Computed values

crystal	space group	case	method	result
(100) tetragonal CaLaMg surface	P4/nmm, #129	CaLaMg-terminated, with CaLaMg beneath	DFT-r2SCAN	Δz of surface Ca (positive away from the slab center) -0.04 angstrom; Δz of surface La (positive away from the slab center) -0.13 angstrom; Δz of surface Mg (positive away from the slab center) 0.08 angstrom
(101) orthorhombic GeTaS3 surface	Pnma, #62	Ge-terminated, with S and S beneath	r²SCAN+rVV10	surface energy γ 0.15 J/m²
RuBrCl5	C2/c	-	r²SCAN+rVV10	shortest Ru–Cl bond length 2.26 angstrom; shortest Br–Cl bond length 2.39 angstrom
(010) triclinic Y2V2O7 surface	P-1, #2	O-terminated, with O and YV beneath	r²SCAN+U	Δz of surface O (positive away from the slab center) -0.07 angstrom
(01-15) palmierite-type Ba3Nb2O8 surface	-	O-terminated, with 2 O beneath, from the bulk band edges	DFT-r2SCAN	CBM depth below vacuum 1.20 eV
(110) tetragonal Ca4YIn5 surface	P4/mmm, #123	Ca4YIn5-terminated, with Ca4YIn5 beneath	DFT-r2SCAN	work function 3.44 eV
rhombohedral CoBO3	R-3c, #167	substitutional fluorine impurity at the oxygen site, in equilibrium with the host's decomposition products	r²SCAN with HSE06 band edges	formation energy (EF = Eg/2) 1.41 eV
(010) monoclinic Ba2RuF8 surface	C2/m, #12	terminated by 2 F, with Ba2RuF4 beneath, from the bulk band edges	DFT-HSE06	IP 7.40 eV
monoclinic GaPoBr	P21/c, #14	gallium monovacancy	DFT-HSE06	(+/3+) charge transition level above the VBM 0.10 eV; (+/3+) charge transition level below the CBM 2.09 eV; (0/+) charge transition level above the VBM 1.02 eV; donor ionization energy (0/+) 1.18 eV; acceptor ionization energy (-/0) 1.05 eV; (-/0) charge transition level below the CBM 1.15 eV
rhombohedral MgRhF6	R-3, #148	neutral magnesium monovacancy, magnesium chemical potential at its upper limit	DFT-r2SCAN	defect formation energy without geometry optimisation 10.76 eV; change in total magnetic moment 2 μB
(110) tetragonal SrLaCrO4 surface	I4mm, #107	terminated by half a plane of O, with SrLaCrO2 beneath	r²SCAN+U	Δz of surface O (positive away from the slab center) -0.28 angstrom
BaHf(BO3)2	R-3c	interstitial H, in the growth that favours it most	r²SCAN with HSE06 band edges	formation energy in the +1 charge state with the Fermi level at the valence band maximum -1.66 eV; formation energy in the -1 charge state with the Fermi level at the valence band maximum 5.33 eV